First-principles data

r²SCAN gives Cd₅ZnMg₂O₈ (space group No. 8) an avg. distance from Zn to its 4 NNs of 1.994 Å and an avg. distance from Cd to its 4 NNs of 2.205 Å.
PBEsol gives Zn3CdAs8 (space group C222) an avg. distance from Zn to its 4 NNs of 2.527 Å.